DFT results

Calculations on B2 CoAl with PBEsol yield a lattice parameter a of 2.822 Å, a density of 6.350 g cm⁻³, an average nearest-neighbor distance of 2.444 Å, a shortest Al nearest-neighbour distance of 2.444 Å and a longest Al–neighbour distance in the first coordination sphere of 2.444 Å. In experiments on it, a = 2.87 Å (β, cP2) and the density is 6.04 g/cm³.

Calculations on CaNi2Si2 [I4/mmm] with PBEsol yield a phonon-limited in-plane resistivity ρ_ab at 300 K of 13.19 μΩ-cm, a c-axis resistivity due to electron-phonon scattering at 300 K of 11.69 μΩ-cm, an electron-phonon mass enhancement parameter λ of 0.316 and a 300 K electron mean free path of 8.187 nm.